FeNi3P2 in Ibam by r2SCAN -> bare Drude plasma energy 2.36 eV, smallest principal value of unscreened ħω_p 2.06 eV, energy of the lowest plasmon mode 21.23 eV, opaque-surface solar absorptance α_sol 45 %, daylight transmittance of a 10 nm film 25 %, width of the hyperbolic frequency range 0.00 eV
hexagonal Ac5TlAl5 in P-6m2, #187 by r2SCAN -> bare Drude plasma energy 2.33 eV, energy of the lowest plasmon mode 11.28 eV, quasi-static Q_LSPR (−ε1/ε2) at 633 nm 0.07, opaque-surface solar absorptance α_sol 38 %, daylight transmittance of a 10 nm film 17 %, width of the hyperbolic frequency range 0.00 eV